Hf2MoN3 (Immm, orthorhombic) | PBEsol+DMFT | largest persistent d-electron local moment in the paramagnet 0.222 μB | largest equal-time local magnetic moment of any d shell 1.618 μB | quasiparticle mass enhancement 1.172
Mg3NiSc4 (Im-3m) | PBEsol+DMFT | largest persistent d-electron local moment in the paramagnet 0.072 μB | largest equal-time local magnetic moment of any d shell 1.036 μB | quasiparticle mass enhancement 1.024
Cu2NbAs2 (P-3m1) | PBEsol+DMFT | largest persistent d-electron local moment in the paramagnet 0.353 μB | largest equal-time local magnetic moment of any d shell 1.806 μB | quasiparticle mass enhancement 1.204
ZrTa2MoB4 (Pmm2) | PBEsol+DMFT | largest persistent d-electron local moment in the paramagnet 0.049 μB | largest equal-time local magnetic moment of any d shell 1.708 μB | quasiparticle mass enhancement 1.027
ZrNbGe (I4/mmm, tetragonal) | PBEsol+DMFT | largest persistent d-electron local moment in the paramagnet 0.073 μB | largest equal-time local magnetic moment of any d shell 1.711 μB | quasiparticle mass enhancement 1.051
HfTi2SiC4 (P3m1, trigonal), (0001) biaxial strain, ε = +0.8% | PBEsol+DMFT | largest persistent d-electron local moment in the paramagnet 0.076 μB | largest equal-time local magnetic moment of any d shell 1.477 μB
Hf2Mn3Ir (R-3m, rhombohedral) | PBEsol+DMFT (remark: not the ground state) | largest persistent d-electron local moment in the paramagnet 2.129 μB | largest equal-time local magnetic moment of any d shell 2.815 μB
Mn3PtN antiperovskite, keeping the Mn3CuN lattice | PBEsol+DMFT | largest persistent d-electron local moment in the paramagnet 3.445 μB | largest equal-time local magnetic moment of any d shell 3.639 μB
W3MoGeSi7 (P4mm, tetragonal) | PBEsol+DMFT | largest persistent d-electron local moment in the paramagnet 0.031 μB | largest equal-time local magnetic moment of any d shell 1.677 μB | quasiparticle mass enhancement 1.017
rocksalt niobium carbide, applied [110]–[001] shear of +3.6% | PBEsol+DMFT | largest persistent d-electron local moment in the paramagnet 0.066 μB | largest equal-time local magnetic moment of any d shell 1.655 μB | quasiparticle mass enhancement 1.056
YZr2Pt2Rh (I4mm, tetragonal) | PBEsol+DMFT | largest persistent d-electron local moment in the paramagnet 0.079 μB | largest equal-time local magnetic moment of any d shell 1.234 μB | quasiparticle mass enhancement 1.017
Ni4TeS3 (Pm, monoclinic) | PBEsol+DMFT | largest persistent d-electron local moment in the paramagnet 0.116 μB | largest equal-time local magnetic moment of any d shell 1.087 μB | quasiparticle mass enhancement 1.330